Simulation summary

[PBEsol] ZrNiCuZn in F-43m, #216: N(E) within ~0.4 eV of EF = 0.685 states/eV per atom
[r²SCAN] Na3Ba3As2Bi in P-62m: formation energy per atom = -1.0 eV atom⁻¹
[PBEsol] CsTiTe2 in C2/c, #15, (001) slab, t_film = 5.9 Å: surface energy = 0.5 J/m2
[PBEsol] Ta2N in P-31m, #162: calculated electronic band gap = 0.0 eV [measured: Ta2N (hexagonal, P63/mmc): band gap = 0 eV (metallic, no gap)]